Computed values

| Crystal | Symmetry | System | Method | Remark | Result |
|---|---|---|---|---|---|
| nickel monosilicide (NiSi) | Pnma | random substitution of silicon by fluorine, 3.1 defects per 100 lattice sites, i.e. 6% of the Si sublattice | GGA-PBEsol | a cell changed shape, which a film might not allow | typical spacing from one fluorine atom to the closest other fluorine atom 4.54 angstrom; typical nearest-neighbor distance from F to Si 2.83 angstrom; typical nearest-neighbor distance from F to Ni 2.04 angstrom; typical spacing from one silicon atom to the closest other silicon atom 2.62 angstrom; typical nearest-neighbor distance from Si to Ni 2.27 angstrom; typical spacing from one nickel atom to the closest other nickel atom 2.65 angstrom |
| CuAl | C2/m | random substitution of copper by fluorine, 6.0 defects per 100 lattice sites, i.e. 12% of the Cu sublattice | GGA-PBEsol | many defects may have changed form on relaxing | typical spacing from one fluorine atom to the closest other fluorine atom 3.51 angstrom; typical nearest-neighbor distance from F to Cu 2.91 angstrom; typical nearest-neighbor distance from F to Al 1.84 angstrom; typical spacing from one copper atom to the closest other copper atom 2.53 angstrom; typical nearest-neighbor distance from Cu to Al 2.46 angstrom; typical spacing from one aluminum atom to the closest other aluminum atom 2.80 angstrom |